Simulation summary

At the AM05 level, mercury replacing zinc (Hg(Zn)) in orthorhombic MgCdZn2Te4 (Amm2) (1 in 8) (remark: doubtful: it includes the strain energy of another functional's geometry) shows a ΔE_sub of 0.46 eV. According to vdW-DF2, silver replacing mercury (Ag(Hg)) (site 3 of 5) in trigonal Hg5ZnTe6 (P3m1) (1 in 15) (remark: doubtful: it includes the strain energy of another functional's geometry) has a ΔE_sub of 0.00 eV. At the PBEsol+D3(BJ) level, antimony replacing arsenic (Sb(As)) in trigonal Al4P3As (P3m1) (1 in 4) shows a ΔE_sub of 1.09 eV. According to PBEsol, gallium replacing zinc (Ga(Zn)) (site 2 of 4) in rhombohedral Cd3HgZn4Te8 (R3m) (1 in 12) (remark: doubtful: it relaxed to a cell whose proportions differ from the given one's by over 8%) has a ΔE_sub of 0.90 eV. According to MACE-MPA-0 (machine-learned potential), zinc replacing aluminum (Zn(Al)) (site 2 of 2) in tetragonal Fe4Al3Ge (P4/mmm) (1 in 12) has a ΔE_sub of 1.27 eV. At the GAM level, Hg substituting for Al in CoAl2S4 (I41/amd) (1 in 8) (remark: not the ground state) shows a ΔE_sub of 2.89 eV. According to HSE06, antimony replacing tellurium (Sb(Te)) (site 2 of 5) in triclinic Pb2Sn8Se5Te5 (P1) (1 in 10) has a ΔE_sub of 0.78 eV. According to PBEsol, oxygen replacing sulfur (O(S)) in monoclinic Li2PbSnS2Se2 (C2) (1 in 8) has a ΔE_sub of -1.30 eV. According to PET-OMat-S (machine-learned potential), mercury replacing indium (Hg(In)) in a sheet of InSbSe3 (1 in 4) has a ΔE_sub of 1.33 eV. According to BLYP, lithium replacing zinc (Li(Zn)) (site 4 of 5) in monoclinic Mg3Zn5S5Se3 (Pm) (1 in 10) (remark: doubtful: it includes the strain energy of another functional's geometry) has a ΔE_sub of 0.13 eV. According to PET-OMAD-S (machine-learned potential), scandium replacing zirconium (Sc(Zr)) in cubic ZrCuGa (F-43m) (1 in 8) has a ΔE_sub of -0.03 eV. According to TM, Au substituting for Si (10-fold site) in Ta5Si3 (Fmmm) (1 in 12) (remark: doubtful: it includes the strain energy of another functional's geometry) has a ΔE_sub of 1.53 eV. According to rev-vdW-DF2, arsenic replacing selenium (As(Se)) (site 1 of 2) in trigonal Pt3S2Se2Te2 (P3m1) (1 in 8) has a ΔE_sub of 0.18 eV. According to HSE06, lead replacing gallium (Pb(Ga)) (site 2 of 6) in monoclinic Ga6AlSb7 (Cm) (1 in 18) (remark: doubtful: it includes the strain energy of another functional's geometry) has a ΔE_sub of 1.49 eV. At the HSE06 level, a substitutional calcium atom (Ca(Ag)) (site 2 of 2) in 4H hexagonal Ag (1 in 36) (remark: doubtful) shows a ΔE_sub of -0.62 eV. According to PET-OMat-S (machine-learned potential), scandium replacing zirconium (Sc(Zr)) (11-fold site) in trigonal Zr6AuBi2 (P31m) (1 in 18) has a ΔE_sub of -0.19 eV. According to PET-OMat-S (machine-learned potential), germanium replacing silicon (Ge(Si)) in monoclinic Be2Si2P3As (C2) (1 in 16) has a ΔE_sub of 0.37 eV. At the r2SCAN level, gallium replacing silicon (Ga(Si)) (site 3 of 5) in monoclinic Si5C (P2/m) (1 in 20) shows a ΔE_sub of 0.53 eV. According to PBEsol, P substituting for C in TiNb2C2 (C2/c) (1 in 12) has a ΔE_sub of 1.10 eV. At the HSE06 level, cadmium replacing sodium (Cd(Na)) in monoclinic Na2Ti6O13 (C2/m) (1 in 4) shows a ΔE_sub of 3.10 eV. According to MACE-MPA-0 (machine-learned potential), lead replacing tin (Pb(Sn)) (site 1 of 2) in tetragonal LaRh4Sn6 (I-42m) (1 in 18) has a ΔE_sub of 0.72 eV. At the MACE-MPA-0 (machine-learned potential) level, manganese replacing nickel (Mn(Ni)) in hexagonal CaYNi2As2 (P63/mmc) (1 in 12) shows a ΔE_sub of 1.25 eV. According to PET-MAD-S 1.6 (machine-learned potential), phosphorus replacing selenium (P(Se)) (next to 1 Sb and 2 Y) in monoclinic K2YSbSe4 (P2/m) (1 in 16) has a ΔE_sub of 1.71 eV. At the PET-OMAD-S (machine-learned potential) level, yttrium replacing hafnium (Y(Hf)) in tetragonal Co2HfSi2 (I4/mmm) (1 in 5) shows a ΔE_sub of -0.26 eV. According to HSE06, P substituting for N (site 4 of 4) in ZrTi2N3 (P-3m1) (1 in 24) has a ΔE_sub of 4.29 eV. According to SCAN+rVV10, chromium replacing silver (Cr(Ag)) (site 2 of 2) in orthorhombic Ag3PSe4 (Pmn21) (1 in 12) (remark: doubtful: it includes the strain energy of another functional's geometry) has a ΔE_sub of 0.13 eV. According to HSE06, sulfur replacing tellurium (S(Te)) (site 2 of 5) in triclinic Pb8Sn2Se5Te5 (P1) (1 in 10) (remark: doubtful: it includes the strain energy of another functional's geometry) has a ΔE_sub of 0.05 eV. According to MACE-MPA-0 (machine-learned potential), Ni substituting for Zn (next to 4 Ir and 4 Zn) in TaIrZn2 (F-43m) (1 in 16) has a ΔE_sub of 0.16 eV. At the LDA level, tin replacing antimony (Sn(Sb)) in cubic Ca3SbBr3 (Pm-3m) (1 in 4) (remark: doubtful: it includes the strain energy of another functional's geometry) shows a ΔE_sub of 2.16 eV. At the r²SCAN+D3(BJ)-ATM level, Br substituting for Se (site 4 of 4) in InGa2TeSe2 (P1) (1 in 12) shows a ΔE_sub of 1.01 eV. According to r²SCAN+rVV10, Ag substituting for S in S (P3221) (1 in 54) has a ΔE_sub of 0.72 eV. At the HSE06 level, selenium replacing silicon (Se(Si)) (site 2 of 2) in y-Y2Si2O7 (1 in 8) shows a ΔE_sub of 7.00 eV.